DFT results

HfMoO8TiZr (P2)
functional: DFT-LDA
density of states within about 0.4 eV of the Fermi level: 0.355 states/eV per atom
spin polarisation near the Fermi level: 65.73 %
largest spin moment on one atom: 1.299 μB

AlCo (P213), Si substituting for Al, 6.25% Si
functional: GGA-PBEsol
density of states within about 0.4 eV of the Fermi level: 0.882 states/eV per atom

zeta-C3Nb4, Si substituting for C (site 2 of 2), 1 in 12
functional: r²SCAN
density of states within about 0.4 eV of the Fermi level: 0.357 states/eV per atom

B2BaCu2La2O10Sr (P4)
functional: GGA-PBE
density of states within about 0.4 eV of the Fermi level: 0.102 states/eV per atom

CGe7Si8 (Amm2)
functional: GFN1-xTB (tight binding)
density of states within about 0.4 eV of the Fermi level: 0.084 states/eV per atom

C5Ti8 (R-3m), P substituting for C (site 3 of 3), 20% P
functional: BLYP
density of states within about 0.4 eV of the Fermi level: 0.548 states/eV per atom

orthorhombic PtSi (Pnma)
functional: GGA-PBEsol
density of states within about 0.4 eV of the Fermi level: 0.249 states/eV per atom

PtTl2 (I4/mcm), neutral Tl interstitial, 24-atom cell
functional: r²SCAN+SOC
density of states within about 0.4 eV of the Fermi level: 0.411 states/eV per atom

Fe3Co4Ni5 (Pm)
functional: GGA-PBEsol
density of states within about 0.4 eV of the Fermi level: 0.887 states/eV per atom
spin polarisation near the Fermi level: -44.00 %
largest spin moment on one atom: 2.681 μB

shandite-type Ni3Sn2S2 (R-3m)
functional: GGA-PBE
density of states within about 0.4 eV of the Fermi level: 0.490 states/eV per atom

CoNiSi2 (Pmc21), neutral Si vacancy (next to 4 Co, 2 Ni and 2 Si), 32-atom cell
functional: GGA-PBE
density of states within about 0.4 eV of the Fermi level: 0.437 states/eV per atom

Cu2TiW (P4mm)
functional: GGA-PBE
density of states within about 0.4 eV of the Fermi level: 0.925 states/eV per atom
energy of mixing from TiCu and WCu in the P4/nmm structure: 61.63 meV/atom

Nb2S5Se3W2 (P3m1), Bi substituting for S (site 1 of 5), 1 in 15
functional: vdW-DF
density of states within about 0.4 eV of the Fermi level: 0.331 states/eV per atom

NbW3S8 (Pmm2)
functional: r²SCAN+D3(BJ)-ATM+SOC
density of states within about 0.4 eV of the Fermi level: 0.210 states/eV per atom

C3MoW2 (Cm)
functional: GGA-PBE
density of states within about 0.4 eV of the Fermi level: 0.181 states/eV per atom

AlGaPSb (R3m), neutral Sb vacancy, 28-atom cell
functional: GGA-PBE
density of states within about 0.4 eV of the Fermi level: 0.160 states/eV per atom